We ran PBE+D3(BJ) on VSnTe4 (space group P2/m) and found that its formation energy is -0.18 eV/atom. We ran LDA on CrMoN3W (space group P3m1) (remark: doubtful: it includes the strain energy of another functional's geometry) and found that its formation energy is -0.71 eV/atom. We ran MACE-MPA-0+D3(BJ) (machine-learned potential) on Ba2O6SnTi (space group P4/mmm) and found that its formation energy is -2.88 eV/atom. We ran PBEsol on KNaGa2O4 (space group P-1) and found that its formation energy is -1.83 eV/atom. When LaNiSn (space group Pnma) is calculated with PBE, the formation energy is -0.63 eV/atom. We ran PBE on PdNiGeSi (space group Pm) and found that its formation energy is -0.44 eV/atom. We ran PET-OMat-S (machine-learned potential) on Cu9In2Sn (space group P-3m1) and found that its formation energy is 0.03 eV/atom. When GeMgO6Ti2 (space group R3) is calculated with SevenNet-l3i5 (machine-learned potential), the formation energy is -2.52 eV/atom. When SiZr (space group Cmmm) is calculated with PBEsol (remark: doubtful: it includes the strain energy of another functional's geometry), the formation energy is -0.63 eV/atom. Experiment gives SiZr (phase not stated) a formation enthalpy of -155 kJ/mol (298 K). When GeO16TiZr6 (space group C2) is calculated with PBEsol (remark: doubtful: it includes the strain energy of another functional's geometry), the formation energy is -3.33 eV/atom. When H2SnV2Zr (space group Pmm2) is calculated with r2SCAN (remark: doubtful: it includes the strain energy of another functional's geometry), the formation energy is -0.14 eV/atom. We ran PBE on Sb3NTe3 (space group P-62m) and found that its formation energy is 0.20 eV/atom.